amorphous InGaZnO$_{4}$, O atom (bonded to 1 Ga and 2 Zn at 1.79 to 1.94 Å), sample 8, generated by quenching, no defect introduced by HSE06 on r²SCAN geometries (remark: such values missed their lab check; a learned potential made the glass; the sign means little, as η is near 1) => quadrupole coupling C_Q of ¹⁷O -3.15 MHz